Computed values

We ran DFT-r2SCAN on an O atom (neighbours Zn at 1.95 Å (which has 4 O), Zn at 1.95 Å (4 O), In at 2.16 Å (5 O), In at 2.29 Å (4 O); 4.57 Å from the defect) at an O vacancy holding one H (charge 0; as H on metal; the missing O was bonded to 1 In, 1 Ga and 1 Zn; nearest metals Zn at 1.9 Å, In at 2.3 Å, Ga at 3.2 Å, In at 3.7 Å and In at 3.8 Å) in InGaZnO₄ (amorphous, low density, 5.24 g/cm³) (remark: a learned potential made the glass; it may ionize in a larger cell; this form is never the stable one in HSE06) and found that its l = 0 component of the spin population in the atom's PAW augmentation sphere is 0.010 electrons and its p-projected spin density integrated over the atomic PAW sphere is 0.003 electrons.